Simulation summary

Crystal & Space group & System & Method & Mean screening shift of the Pt 4f7/2 core level [eV] \\
\hline
Pt$_5$Bi$_8$I$_3$ & C2/m, no. 12 & - & DFT-r2SCAN & 0.73 \\
RbPt$_3$Bi$_2$ & I4/mmm, no. 139 & element: Pt & DFT-r2SCAN & 0.63 \\
TmPt$_2$Si$_2$ & I4/mmm, no. 139 & - & DFT-r2SCAN & 0.59 \\
Pt$_3$GeSi$_5$ & Imm2, no. 44 & element: Pt & DFT-r2SCAN & 0.78 \\